Calculated properties

1. interstitial H near the interface of SiO2 on 4H-SiC(1-100), 5.6 Å into the amorphous SiO2 from interface 2, bonded to 1 O at charge +1, bonded to 1 Si at charge -1: TASK (remark: one site in one model; a metastable level in HSE06; the H stays a proton, with its electrons on the stack's own atoms; the same calculation in HSE06 missed its lab check) +1/0 trap level above the valence band edge of 4H-SiC 2.14 eV, 0/-1 trap level above the valence band edge of 4H-SiC 1.28 eV